wurtzite AlN (space group P63mc), Ga on Al's site next to interstitial N, charge +1, spin 1, about Cs symmetry, nucleus: N with 4 Al at 1.84 to 1.91 Å, 3.63 Å from the atom with the most spin, mean of 2 alike; HSE06; ¹⁴N Fermi contact hyperfine constant 2.95 MHz; axial part b of the ¹⁴N hyperfine interaction (A∥ = a_iso + 2b) 0.82 MHz; e²Qq/h (¹⁴N) -0.50 MHz; asymmetry parameter of the electric-field-gradient (EFG) tensor 0.60; Voronoi spin population of the atom 0.027 electrons; l = 0 projected spin population in the atom's PAW sphere 0.002 electrons